Compound  Case  Theory  Remark  Transition-state energy relative to the separately adsorbed products [eV]  ΔE_TS relative to the clean surface (gas-phase reference for both) [eV]
HCOOH* → CHOH* + O* on Mo(110) precovered with 6.2 O/nm²  surface cell area 1.12 nm²  optB88-vdW//rev-vdW-DF2  the same calculation in rev-vdW-DF2 missed its lab check on clean surfaces' barriers; the barrier may be too high, as the path starts above the reactants' lowest state  1.41  0.52